crystal; symmetry; theory; E_form [eV per atom]
Al2TiMo; P4/mmm; HSE06 hybrid DFT; -0.3
MgZnSnO4; Imma; r2SCAN meta-GGA; -2.1